DFT results

4H-SiC, F_C–Fᵢ complex, global-minimum configuration found for each charge state / DFT-HSE06 (remark: not checked against measurements) / Ω_rel at q = 0: 11.8 Å3 / strain derivative of the formation energy in charge state 0 under tensile biaxial strain in the (001) plane: -297 meV/% / strain derivative of the defect formation energy for uniaxial stress along [100] (tensile strain positive), charge state 0, minimum over defect orientations: -124 meV/% / maximum ∂E_form/∂ε over orientations, uniaxial tension along [100] with lateral relaxation, charge state 0: -106 meV/%
Al₂O₃ film on the Al₀.₂₅Ga₀.₇₅N(0001) substrate, O atom (bonded to 3 Al at 1.76 to 1.93 Å; 4.4 Å from the defect's centre; 1.4 Å into the amorphous Al2O3 from the interface at the N face (000-1) of Al0.25Ga0.75N) at an O vacancy (charge +2; 1.1 Å into the amorphous Al2O3 from the interface at the N face (000-1) of Al0.25Ga0.75N) in a stack / HSE06 ΔSCF (remark: atoms' shifts narrowly missed their lab check; one small model of the interface; the glass has partly ordered; includes a wider rearrangement of the stack; not converged with the cell's size) / O 1s binding energy shift with respect to the same atom without the defect: 1.65 eV
gallium-doped 4H-SiC (P6_3mc) containing 1.3×10²¹ cm⁻³ of substitutional Ga_C (2.78% of that sublattice), neutral dopants periodically arranged on hexagonal sites (4 Si neighbors, symmetry 3m), undoped lattice constants from r2SCAN, SOC omitted / HSE06 on r2SCAN geometries (remark: not checked against measurements; another form is close in energy, and other methods may prefer it; the valence band edge is ill-defined) / computed mean energy of the lowest minority-spin impurity band in the gap (above the valence band edge): 0.72 eV / computed bottom of the lowest minority-spin impurity band in the gap (above the valence band edge): 0.64 eV / computed top of the lowest minority-spin impurity band in the gap (above the valence band edge): 0.75 eV / occupied fraction of the lowest minority-spin defect band inside the band gap: 100 % / share on Ga of the lowest minority-spin impurity band in the gap: 31 % / site-projected weight on the neighbors of Ga (lowest in-gap impurity band, minority spin): 27 %
B-Ta2O5 (C2/c), interstitial Mo, with the pure elements as reservoirs / r2SCAN with HSE06 band edges (remark: a lower state may be missing; an unsure finite-size correction; not checked against measurements) / formation energy ΔE_f with the Fermi level at the center of the bandgap: -1.40 eV / q minimizing the formation energy E_f(q) at E_F = E_g/2 above the VBM: 4 e
zinc-blende GaAs (F-43m), Rh on Ga's site / DD-RSH-CAM (remark: a charge may not be stable) / lowest stable charge state: -2 e
AlN(0001) with 0.75 ML NH₂ and 0.25 ML NH₃ together capping every top Al atom, intact adsorbed GaMe3, adsorbed at an areal density of 1.00/nm² / r2SCAN on r2SCAN+rVV10 geometries (remark: the slab has an unscreened polarization field) / ΔE_vac relative to the adsorbate-free surface: 0.86 eV
P substituting for Al at the coincidence interface of NiAl(110) with bcc Ta(110), 0.70 nm² of interface per solute atom, supercell with 2:3 surface cells, rotation angle 0°, in-plane strains in Ta of 0.1% and 0.1% / RPBE (remark: not checked against measurements; an idealized interface, with no sites tried inside the Ta) / impurity segregation energy at the most favourable site with respect to a substitutional lattice site in bulk NiAl (negative = exothermic): -0.66 eV
Mo(HCl)(NH)Cl₂* dissociation to Mo(NH)Cl₂* + HCl* on β-Mo₂N(001) (Mo/N termination) / optB88-vdW//rev-vdW-DF2 (remark: this method puts whole depositions too far uphill) / reaction energy with each species adsorbed separately: -0.10 eV
isolated GaN(0001) slab of 2 cation planes built from the P6_3mc wurtzite phase, 2 by 2 cell, the positive face taking up 3 F⁻ and the negative face the same number of H⁺ for every 35 Å² / HSE06 on r2SCAN+rVV10 geometries (remark: this method missed its lab check; sensitive to the arrangement of H; the k-mesh can miss a band edge) / depth of the bulk valence band maximum below the vacuum level of the positive polar face: 7.89 eV / ionization energy from the bulk VBM at the negative polar surface: 4.89 eV
am-In₂O₃, O atom (bonded to 4 In; 3.55 Å from the defect) at an O vacancy holding one H (charge +1; as H on metal; the missing O was bonded to 3 In; nearest metals In at 2.0 Å, In at 2.2 Å, In at 2.5 Å, In at 3.2 Å and In at 3.7 Å) / DFT-r2SCAN (remark: not checked against measurements; a learned potential made the glass; without the cell's charged background, about 0.2 eV higher per unit of positive charge; with the core hole its sign may differ) / initial-state contribution to the O 1s binding energy shift from the average over O atoms in the defect-free film: 0.04 eV / ΔE_B(O 1s, initial state) with respect to the same site in the defect-free cell: -0.02 eV
short-circuited SrNbO₃(001)/wurtzite Al₀.₆₇Sc₀.₃₃N(0001)/SrNbO₃(001) capacitor with SrO-terminated electrodes, 8 cation planes thick, ordered alloy with zigzag chains of the rarer cation, cubic perovskite SrNbO3 strained to fit the film, abrupt single-domain model / r2SCAN+rVV10 (remark: not checked against measurements; an electrode reconstructed; carriers spilled into the film in r2SCAN+rVV10, so barriers and fields reflect a pinned band edge, not the interface) / out-of-plane polarization ratio P_mid-film/P_bulk: 77 %
an isolated pair of neutral N and Cu atoms, lowest electronic state found, relative to the separate atoms / scalar-relativistic r2SCAN (remark: not checked against measurements) / V(r = 0.9 Å): 39.88 eV / V(r = 1 Å): 23.11 eV / V(r = 1.1 Å): 12.53 eV / V(r = 1.2 Å): 5.953 eV / V(r = 1.3 Å): 1.989 eV / V(r = 1.4 Å): -0.299 eV